DFT results

Cs2OsO2F4 in C2/m by hybrid DFT (HSE06) -> volume 19.8 Å3/atom
TaPd2Zn, (110)-oriented film, about 8 Å thick, with Pt for the outermost Pd by DFT-PBEsol -> D(E) averaged from about 0.2 eV below to about 0.2 eV above EF 0.716 states/eV per atom
Pt2CuAl(100) surface in I4/mmm, 4.0 Å film by optB88-vdW -> work function φ 5.32 eV
ScCuSe2 in P2/m, Sb replacing Se (next to 2 Cu and 3 Sc), 1 in 16 by DFT (r2SCAN) -> calculated occupied-unoccupied gap 0.000 eV